Relaxed structures from a DFT study of interstitial Cu at the Se core of the 30° Shockley partial in ZnSe (F-43m)

They can include metastable forms and reference structures, such as a clean host or a free molecule. Learned potentials proposed many of the starting structures, and made any amorphous part.

The defect in the dipole's cell (CuSe288Zn288, charge +2, net moment 1 μB), relaxed in r2SCAN:
577
Lattice="21.4935 -19.6491 0.9503 20.2659 19.6491 -1.1305 0 0 16.0278" pbc="T T T"
Zn 27.232 10.24 -0.514
Se 27.23 12.674 -0.47
Se 22.658 6.129 -0.351
Zn 17.997 6.923 -0.353
Zn 24.951 6.967 -0.41
Se 17.985 9.38 -0.381
Se 24.932 9.408 -0.425
Zn 13.332 10.181 -0.448
Zn 20.3 10.205 -0.375
Se 13.36 12.654 -0.439
Zn 15.691 13.458 -0.363
Zn 22.632 13.493 -0.377
Zn 22.72 3.684 -0.272
Se 20.319 12.66 -0.349
Se 22.683 15.947 -0.301
Zn 18.081 16.754 -0.261
Se 25.244 -0.423 -0.075
Zn 20.616 0.407 -0.091
Zn 27.491 0.463 -0.098
Zn 13.759 0.407 -0.045
Zn 18.463 -2.873 0.086
Zn 25.429 -2.879 0.115
Se 16.169 -3.703 0.161
Se 30.207 -3.625 0.226
Zn 30.189 -6.127 0.317
Se 13.927 -6.991 0.359
Zn 11.59 -3.022 0.403
Se 11.579 -0.594 0.391
Zn 9.284 -6.204 0.55
Se 9.283 -3.776 0.62
Zn 32.56 -2.917 0.573
Se 37.24 -3.726 0.664
Zn 4.733 -2.865 0.776
Se 39.703 -0.433 0.818
Se 4.882 -0.41 0.94
Se 32.774 -0.422 0.86
Zn 9.397 0.394 0.861
Zn 37.421 0.409 0.863
Zn 2.581 0.428 0.988
Se 37.586 2.856 1.063
Zn 5.111 3.686 1.19
Zn 33.082 3.787 1.207
Se 9.801 2.804 1.278
Se 33.065 6.203 1.278
Zn 30.745 0.665 1.403
Zn 7.512 6.909 1.37
Se 30.753 3.03 1.454
Zn 12.171 3.568 1.535
Se 12.16 6.054 1.508
Zn 28.407 7.018 1.463
Se 28.402 9.443 1.478
Se 26.125 6.155 1.589
Zn 14.482 6.89 1.598
Zn 21.484 6.943 1.65
Se 14.493 9.36 1.564
Se 21.463 9.393 1.626
Zn 16.815 10.181 1.62
Zn 23.77 10.222 1.586
Se 16.844 12.644 1.64
Se 23.777 12.67 1.617
Zn 26.086 13.494 1.55
Se 16.94 2.844 1.704
Se 23.892 2.856 1.74
Zn 19.245 3.669 1.734
Zn 26.157 3.72 1.661
Se 19.178 6.119 1.657
Zn 19.165 13.471 1.659
Se 19.222 15.929 1.733
Zn 21.543 16.771 1.714
Se 21.783 -0.421 1.929
Se 28.708 -0.409 1.931
Zn 17.179 0.404 1.925
Zn 24.064 0.414 1.911
Se 14.906 -0.446 1.973
Se 24.26 -16.77 2.108
Zn 19.64 -15.949 2.138
Se 19.633 -3.688 2.097
Se 26.64 -3.671 2.139
Zn 21.935 -2.872 2.08
Se 19.701 -13.499 2.211
Se 26.66 -13.504 2.215
Zn 22.02 -12.671 2.187
Se 22.041 -10.216 2.209
Zn 24.36 -9.403 2.218
Se 17.388 -6.956 2.24
Se 24.355 -6.941 2.185
Zn 19.695 -6.139 2.181
Zn 26.674 -6.144 2.227
Zn 15.002 -2.895 2.165
Zn 28.964 -2.895 2.186
Zn 15.123 -12.657 2.3
Se 29.018 -10.258 2.299
Se 15.106 -10.225 2.343
Zn 17.417 -9.402 2.255
Se 31.356 -6.955 2.339
Zn 31.338 -9.44 2.386
Zn 12.766 -6.218 2.384
Se 12.746 -3.795 2.389
Zn 10.455 -9.415 2.493
Se 10.443 -6.986 2.546
Zn 33.693 -6.184 2.509
Se 33.74 -3.704 2.579
Zn 8.163 -2.897 2.635
Zn 36.094 -2.909 2.67
Se 5.849 -3.711 2.761
Se 8.34 -0.498 2.821
Zn 40.868 0.416 2.827
Se 36.242 -0.442 2.851
Zn 33.996 0.456 2.885
Se 1.4 -0.418 2.962
Zn 6.073 0.407 2.971
Zn 36.478 3.706 3.079
Se 6.284 2.852 3.193
Se 34.152 2.882 3.188
Zn 8.671 3.535 3.335
Zn 31.908 7.012 3.3
Se 8.676 6.041 3.376
Zn 29.553 3.82 3.473
Se 29.587 6.229 3.454
Zn 10.991 6.891 3.495
Se 11.005 9.372 3.452
Zn 27.232 10.239 3.495
Se 27.227 12.673 3.541
Se 13.402 2.809 3.591
Se 15.678 6.098 3.612
Zn 24.95 6.967 3.597
Se 17.985 9.377 3.626
Se 24.931 9.407 3.583
Zn 13.331 10.18 3.558
Zn 20.299 10.203 3.632
Se 13.359 12.653 3.567
Zn 15.69 13.458 3.643
Zn 22.63 13.49 3.631
Se 27.331 2.888 3.669
Zn 15.724 3.638 3.681
Zn 22.719 3.684 3.734
Se 22.657 6.129 3.656
Zn 17.995 6.919 3.653
Se 20.317 12.658 3.658
Se 22.677 15.944 3.706
Zn 18.081 16.755 3.743
Se 20.429 2.851 3.752
Se 18.329 -0.426 3.94
Se 25.246 -0.423 3.932
Zn 13.623 0.369 3.889
Zn 20.615 0.408 3.92
Zn 27.492 0.463 3.91
Se 11.366 -0.563 4.023
Se 20.775 -16.781 4.131
Zn 23.102 -15.945 4.112
Se 23.122 -3.682 4.096
Zn 18.464 -2.875 4.095
Zn 25.43 -2.879 4.122
Se 23.171 -13.49 4.184
Zn 18.563 -12.672 4.223
Zn 25.497 -12.673 4.207
Se 25.528 -10.211 4.224
Zn 20.883 -9.403 4.213
Se 20.865 -6.95 4.186
Se 27.865 -6.936 4.242
Zn 16.225 -6.147 4.248
Zn 23.177 -6.14 4.18
Se 16.171 -3.701 4.172
Se 30.208 -3.626 4.233
Se 16.247 -13.502 4.291
Se 18.569 -10.224 4.252
Zn 27.855 -9.413 4.282
Zn 30.189 -6.127 4.322
Zn 13.948 -9.427 4.362
Se 13.93 -6.995 4.379
Zn 11.538 -2.945 4.373
Se 11.625 -10.211 4.481
Zn 9.273 -6.179 4.567
Se 9.247 -3.752 4.649
Zn 32.56 -2.918 4.58
Se 37.239 -3.726 4.67
Zn 4.725 -2.868 4.784
Se 39.703 -0.432 4.818
Se 4.84 -0.41 4.915
Se 32.774 -0.422 4.867
Zn 37.421 0.408 4.868
Zn 2.554 0.434 4.97
Se 37.586 2.855 5.069
Zn 5.1 3.701 5.18
Zn 33.083 3.787 5.213
Se 33.065 6.203 5.285
Zn 7.503 6.934 5.338
Zn 30.745 0.666 5.41
Se 9.894 2.785 5.412
Se 30.753 3.031 5.461
Se 12.183 6.099 5.521
Zn 28.409 7.022 5.471
Se 28.405 9.448 5.486
Zn 12.205 3.634 5.565
Se 26.127 6.157 5.597
Zn 14.505 6.912 5.605
Se 14.502 9.377 5.571
Se 21.464 9.393 5.634
Zn 16.823 10.19 5.626
Zn 23.77 10.224 5.593
Se 16.846 12.652 5.647
Se 23.777 12.672 5.626
Zn 26.084 13.502 5.557
Se 16.933 2.845 5.709
Se 23.893 2.857 5.746
Zn 19.242 3.665 5.74
Zn 26.158 3.722 5.668
Se 19.177 6.117 5.664
Zn 21.483 6.943 5.657
Zn 19.167 13.475 5.666
Se 19.22 15.933 5.739
Zn 21.54 16.777 5.72
Se 14.817 -0.433 5.932
Se 21.786 -0.422 5.934
Se 28.708 -0.408 5.938
Zn 10.26 0.357 5.915
Zn 17.116 0.4 5.899
Zn 24.067 0.415 5.918
Se 24.253 -16.765 6.109
Zn 19.64 -15.949 6.141
Se 19.636 -3.688 6.104
Se 26.641 -3.67 6.146
Zn 21.937 -2.872 6.087
Se 19.702 -13.499 6.217
Se 26.655 -13.49 6.208
Zn 22.021 -12.671 6.191
Se 22.043 -10.216 6.214
Zn 24.361 -9.402 6.222
Se 17.393 -6.958 6.245
Se 24.357 -6.941 6.191
Zn 19.699 -6.139 6.188
Zn 26.675 -6.143 6.232
Zn 14.986 -2.876 6.157
Zn 28.965 -2.894 6.193
Zn 15.125 -12.66 6.308
Se 29.016 -10.241 6.292
Zn 17.42 -9.403 6.262
Se 31.358 -6.951 6.345
Se 15.111 -10.228 6.352
Zn 31.34 -9.436 6.39
Zn 12.753 -6.178 6.377
Se 12.714 -3.742 6.352
Zn 10.457 -9.407 6.499
Zn 33.695 -6.182 6.516
Se 10.443 -6.975 6.552
Se 33.741 -3.702 6.586
Zn 8.145 -2.869 6.689
Zn 36.095 -2.908 6.677
Se 5.84 -3.703 6.773
Zn 40.864 0.416 6.831
Se 8.186 -0.435 6.928
Se 36.243 -0.441 6.858
Zn 5.954 0.481 6.924
Zn 33.998 0.456 6.892
Se 1.394 -0.412 6.963
Zn 36.479 3.706 7.086
Se 6.263 2.908 7.189
Se 34.153 2.882 7.194
Zn 8.644 3.678 7.317
Zn 31.91 7.014 7.306
Se 8.658 6.138 7.366
Zn 29.554 3.822 7.48
Se 29.588 6.231 7.461
Zn 10.998 6.911 7.507
Se 11.009 9.389 7.462
Zn 27.236 10.252 7.501
Se 27.237 12.688 7.546
Se 13.442 2.842 7.608
Se 15.69 6.117 7.624
Zn 24.953 6.972 7.604
Se 17.99 9.386 7.633
Se 24.936 9.413 7.59
Zn 13.336 10.188 7.567
Zn 20.304 10.209 7.64
Se 13.362 12.659 7.575
Zn 22.63 13.497 7.638
Se 27.332 2.889 7.676
Zn 15.756 3.665 7.699
Zn 22.719 3.685 7.74
Se 22.659 6.131 7.662
Zn 18.006 6.931 7.663
Se 20.318 12.663 7.665
Zn 15.692 13.461 7.651
Se 22.672 15.949 7.713
Se 20.428 2.852 7.757
Zn 18.081 16.757 7.751
Se 18.307 -0.421 7.915
Se 25.246 -0.422 7.939
Zn 20.599 0.407 7.912
Zn 27.492 0.465 7.917
Se 11.463 -0.451 8.024
Zn 13.714 0.418 7.952
Se 20.771 -16.78 8.136
Zn 23.095 -15.941 8.114
Se 23.122 -3.682 8.104
Zn 18.456 -2.869 8.093
Zn 25.431 -2.879 8.129
Se 23.171 -13.486 8.189
Zn 18.565 -12.672 8.23
Zn 25.496 -12.669 8.209
Se 25.528 -10.208 8.229
Zn 20.885 -9.403 8.22
Se 20.867 -6.95 8.194
Se 27.866 -6.932 8.248
Zn 16.224 -6.143 8.246
Zn 23.178 -6.14 8.188
Se 16.161 -3.696 8.159
Se 30.209 -3.623 8.24
Se 16.249 -13.502 8.299
Se 18.572 -10.223 8.26
Zn 27.855 -9.408 8.283
Zn 30.191 -6.124 8.328
Zn 11.545 -2.872 8.341
Zn 13.947 -9.416 8.361
Se 13.926 -6.981 8.364
Se 11.627 -10.207 8.485
Zn 9.286 -6.161 8.573
Zn 32.562 -2.916 8.587
Se 9.274 -3.725 8.661
Se 37.24 -3.723 8.678
Zn 4.715 -2.85 8.788
Se 39.703 -0.431 8.827
Se 4.812 -0.392 8.916
Se 32.776 -0.421 8.875
Zn 37.421 0.408 8.875
Zn 2.531 0.437 8.983
Zn 9.379 0.392 9.008
Se 37.585 2.856 9.077
Zn 5.078 3.716 9.183
Zn 33.084 3.787 9.22
Se 9.789 2.825 9.335
Se 33.067 6.203 9.29
Zn 30.747 0.666 9.417
Zn 7.487 6.963 9.354
Se 30.755 3.031 9.467
Se 12.161 6.062 9.527
Zn 28.409 7.024 9.477
Se 28.406 9.451 9.492
Zn 12.168 3.575 9.554
Se 26.128 6.158 9.603
Zn 14.484 6.895 9.612
Se 14.495 9.365 9.579
Se 21.468 9.397 9.641
Zn 16.817 10.184 9.633
Zn 23.773 10.229 9.6
Se 23.779 12.676 9.631
Zn 26.086 13.509 9.561
Se 16.952 2.85 9.722
Zn 26.157 3.723 9.674
Se 19.184 6.123 9.673
Zn 21.489 6.948 9.665
Se 16.844 12.647 9.654
Zn 19.164 13.474 9.673
Se 19.217 15.932 9.748
Zn 21.536 16.777 9.729
Se 23.893 2.857 9.753
Zn 19.255 3.673 9.751
Se 21.776 -0.42 9.932
Se 28.709 -0.407 9.945
Zn 17.168 0.405 9.915
Zn 24.059 0.414 9.921
Se 14.891 -0.435 9.95
Se 24.236 -16.76 10.115
Zn 19.639 -15.948 10.148
Se 19.628 -3.685 10.105
Zn 21.932 -2.87 10.091
Se 19.703 -13.498 10.225
Se 26.646 -13.478 10.219
Zn 22.022 -12.67 10.198
Se 22.044 -10.215 10.223
Zn 24.363 -9.402 10.23
Se 17.389 -6.953 10.248
Se 24.358 -6.94 10.199
Zn 19.696 -6.136 10.192
Zn 26.676 -6.142 10.24
Se 26.642 -3.669 10.154
Zn 14.998 -2.884 10.161
Zn 28.965 -2.893 10.2
Zn 15.125 -12.655 10.313
Se 29.012 -10.218 10.303
Zn 17.42 -9.399 10.267
Se 12.722 -3.738 10.321
Se 15.109 -10.221 10.353
Zn 31.34 -9.428 10.4
Se 31.358 -6.944 10.353
Zn 12.759 -6.172 10.367
Zn 10.459 -9.405 10.504
Zn 33.696 -6.178 10.524
Se 10.449 -6.973 10.554
Se 33.743 -3.699 10.594
Zn 8.152 -2.879 10.693
Zn 36.096 -2.906 10.686
Se 5.841 -3.694 10.774
Zn 40.858 0.417 10.844
Se 8.18 -0.428 10.928
Se 36.247 -0.44 10.868
Zn 5.929 0.455 10.938
Zn 34 0.457 10.9
Se 1.387 -0.413 10.98
Zn 36.48 3.708 11.093
Se 6.23 2.893 11.191
Se 34.154 2.883 11.202
Zn 8.591 3.677 11.295
Zn 31.91 7.012 11.31
Se 8.646 6.137 11.366
Zn 29.553 3.821 11.486
Se 29.588 6.23 11.466
Zn 10.99 6.904 11.508
Se 11.007 9.382 11.467
Zn 27.236 10.249 11.507
Se 13.428 2.815 11.603
Se 15.682 6.108 11.628
Zn 24.954 6.972 11.611
Se 17.987 9.382 11.64
Se 24.936 9.413 11.596
Zn 13.333 10.185 11.573
Zn 20.301 10.207 11.646
Se 13.361 12.657 11.582
Se 27.235 12.686 11.55
Zn 22.63 13.494 11.644
Se 27.331 2.889 11.682
Zn 15.743 3.654 11.698
Zn 22.723 3.687 11.749
Se 22.661 6.132 11.67
Zn 18 6.926 11.668
Se 20.317 12.661 11.672
Zn 15.692 13.46 11.658
Se 22.673 15.947 11.72
Se 20.435 2.853 11.768
Zn 18.082 16.757 11.761
Se 11.517 -0.558 11.895
Se 18.326 -0.421 11.938
Se 25.242 -0.423 11.943
Zn 13.745 0.396 11.948
Zn 20.613 0.407 11.926
Zn 27.489 0.464 11.922
Se 20.767 -16.779 12.145
Zn 23.09 -15.938 12.124
Se 23.119 -3.682 12.108
Zn 18.459 -2.87 12.103
Zn 25.429 -2.88 12.136
Se 23.168 -13.485 12.2
Zn 18.567 -12.671 12.237
Zn 25.493 -12.666 12.224
Se 25.527 -10.205 12.241
Zn 20.885 -9.403 12.228
Se 20.864 -6.948 12.199
Zn 23.177 -6.14 12.195
Se 16.163 -3.696 12.17
Se 30.209 -3.621 12.248
Se 16.25 -13.5 12.304
Se 18.571 -10.222 12.266
Zn 27.852 -9.401 12.299
Se 27.865 -6.927 12.259
Zn 16.224 -6.144 12.254
Zn 30.19 -6.122 12.338
Zn 13.947 -9.413 12.364
Se 13.923 -6.976 12.364
Zn 11.585 -2.959 12.365
Se 11.628 -10.21 12.488
Zn 9.284 -6.175 12.577
Zn 32.562 -2.915 12.595
Se 9.285 -3.74 12.658
Se 37.241 -3.724 12.686
Zn 4.718 -2.859 12.797
Se 39.709 -0.431 12.843
Se 4.809 -0.402 12.94
Se 32.775 -0.42 12.881
Zn 9.44 0.435 12.891
Zn 37.425 0.409 12.887
Zn 2.53 0.436 12.997
Se 37.587 2.857 13.085
Zn 5.075 3.708 13.198
Zn 33.083 3.787 13.227
Se 9.792 2.844 13.3
Se 33.066 6.204 13.297
Zn 30.744 0.666 13.423
Zn 7.487 6.954 13.366
Se 30.754 3.031 13.474
Zn 12.173 3.579 13.546
Se 12.162 6.061 13.529
Zn 28.409 7.02 13.483
Se 28.405 9.446 13.497
Se 26.127 6.156 13.61
Zn 14.485 6.894 13.618
Se 14.494 9.363 13.585
Se 21.466 9.396 13.647
Zn 16.816 10.183 13.64
Zn 23.772 10.228 13.606
Se 23.781 12.676 13.637
Zn 26.09 13.507 13.569
Se 16.945 2.845 13.725
Zn 26.158 3.721 13.682
Se 19.179 6.121 13.679
Zn 21.486 6.946 13.671
Se 16.844 12.647 13.661
Zn 19.165 13.473 13.68
Zn 21.543 16.775 13.738
Se 23.894 2.857 13.761
Zn 19.25 3.671 13.756
Se 19.222 15.932 13.755
Se 21.783 -0.421 13.945
Zn 17.177 0.403 13.936
Zn 24.065 0.414 13.93
Se 14.895 -0.442 13.98
Se 28.707 -0.408 13.951
Se 24.233 -16.763 14.125
Se 19.63 -3.686 14.115
Zn 21.933 -2.872 14.099
Zn 19.641 -15.948 14.16
Se 19.703 -13.498 14.234
Se 26.646 -13.485 14.229
Zn 22.023 -12.671 14.211
Se 22.043 -10.216 14.232
Zn 24.363 -9.404 14.243
Se 24.356 -6.941 14.208
Zn 19.695 -6.137 14.2
Se 26.64 -3.671 14.161
Zn 15.01 -2.894 14.181
Zn 28.963 -2.894 14.207
Cu 11.525 -0.582 14.155
Zn 15.124 -12.655 14.319
Se 29.012 -10.226 14.313
Zn 17.418 -9.401 14.274
Se 17.387 -6.955 14.256
Zn 26.675 -6.144 14.252
Se 15.106 -10.221 14.358
Zn 31.34 -9.433 14.407
Se 31.358 -6.949 14.36
Zn 12.768 -6.202 14.388
Se 12.736 -3.766 14.371
Zn 10.46 -9.418 14.508
Zn 33.695 -6.181 14.531
Se 10.451 -6.988 14.555
Se 33.741 -3.702 14.601
Zn 8.171 -2.88 14.689
Zn 36.095 -2.908 14.693
Se 5.856 -3.696 14.778
Se 8.241 -0.423 14.845
Se 36.243 -0.441 14.874
Zn 5.971 0.435 14.944
Zn 40.874 0.415 14.86
Zn 33.998 0.457 14.907
Se 1.408 -0.415 15.004
Zn 36.478 3.708 15.1
Se 6.246 2.878 15.195
Se 34.153 2.883 15.209
Zn 8.607 3.656 15.304
Zn 31.909 7.011 15.32
Se 8.653 6.119 15.373
Zn 29.553 3.82 15.493
Se 29.587 6.229 15.473
Zn 10.993 6.897 15.515
Se 11.007 9.376 15.474
Se 13.418 2.812 15.604
Se 15.679 6.103 15.634
Se 27.331 2.888 15.69
Zn 15.739 3.649 15.703
Se 20.431 2.851 15.774
Se 18.33 -0.424 15.956
Zn 23.1 -15.944 16.141
Se 23.119 -3.681 16.116
Se 20.774 -16.781 16.156
Se 23.173 -13.49 16.211
Zn 18.563 -12.67 16.244
Zn 25.501 -12.677 16.24
Zn 20.882 -9.402 16.234
Se 20.862 -6.949 16.206
Zn 23.175 -6.139 16.202
Se 16.247 -13.499 16.311
Se 18.568 -10.222 16.273
Se 25.529 -10.214 16.251
Zn 27.857 -9.418 16.316
Se 27.865 -6.94 16.268
Zn 16.225 -6.15 16.266
Zn 13.947 -9.424 16.376
Se 11.625 -10.212 16.5
